DFT results

Crystal & System & Method & Remark & Outward E$_{kin}$ of SiF$_3$ after escape (estimate for 5.712 eV recoil) [eV] & Outward E$_{kin}$ of SiF$_3$ after escape (estimate for 6.049 eV recoil) [eV] \\
\hline
HF-modified H-Si(110) (originally one H on each top Si, 3.2 HF/nm² added) & recoil ejection of SiF3 from the surface, COM kick to SiF$_3$ along the outward normal, 1 Si-Si bond to slab, group's Si at depth 0.97 Å from topmost atom, A$_{cell}$ = 1.25 nm², T = 0 K & r2SCAN molecular dynamics & not checked against measurements & 0.54 & 1.15 \\